Computed values

| formula | system | theory | total magnetic moment per atom [μB per atom] |
|---|---|---|---|
| A-site-ordered spinel CuInCr<sub>4</sub>Se<sub>8</sub> | UUDD spin arrangement | HSE12s | 0.00 |